formula	symmetry	system	method	calculated band gap [eV]
Ba₂SnTe₃	C2/c	-1.5% biaxial strain in the (001) plane	B1WC	2.43